α-cristobalite SiO2(101) slab bearing 4.9 single silanols (≡Si-OH) per square nanometer of surface, band of the O-H stretch of weakly hydrogen-bonded OH bonded to Si (the highest in wavenumber of 3 such; 2 modes per cell) at the reacting site after the step Zr-O-H* + HfCl4 → Zr-O-HfCl3* + HCl (earlier: ZrCl4 binds at O-H and loses Cl as HCl, then H2O replaces the grafted group's Cl with OH, releasing HCl (three times)), cell area 1.6 nm² | rev-vdW-DF2 (remark: not checked against measurements; the product may have lower forms) | out-of-plane IR intensity per cell: 22 km/mol